{"compound": "Mg6Ti3C2O7", "space_group": "P-3m1", "method": "r2SCAN, for the best-conducting or the mean polarisation", "remark": "above a zero of ε1 at 1.66 eV that is too damped to count", "lowest plasmon energy (best-conducting or mean polarization) [eV]": 18.51}
{"compound": "Cu2 Li3 Mg1 Si2", "space_group": "No. 115", "method": "r2SCAN, for the best-conducting or the mean polarisation", "lowest plasmon energy (best-conducting or mean polarization) [eV]": 1.60}